compound, system, functional, equilibrium length of the product's new Ge-H bond [Å]
(111) surface of germanium with every outermost atom terminated by a single hydrogen atom, "etch step (*Ge)SiF3 + HCl(g) → *GeH + SiClF3(g) (HCl breaking the last Si-Ge back bond), 1.25 nm² cell", r2SCAN+rVV10, 1.54